low-cristobalite SiO₂(101) (single-silanol coverage: 4.9 nm⁻²), band of the scissor of SiH2 bonded to two O (one mode per cell) at the reacting site after the step O-SiH2I* + H2O → O-SiH2(OH)* + HI (earlier: SiH2I2 binds at O-H and loses I as HI), simulation cell of 1.6 nm² by rev-vdW-DF2 (remark: not checked against measurements; the product may have lower forms) -> per-cell infrared absorption intensity for light polarized normal to the surface 84 km/mol
Si(100)-(2×1), with one NH2 and one H on each dimer, and every NH2 on the same side of the row, band of the wag of NH2 bonded to Si (mixed with the Si-N stretch of NH2 bonded to Si; 4 modes per cell) at the reacting site before the step N-H* + MoO2Cl2 → N-MoO2Cl* + HCl, 1.2 nm² cell by GGA-PBEsol (remark: not checked against measurements) -> per-cell infrared absorption intensity for light polarized normal to the surface 200 km/mol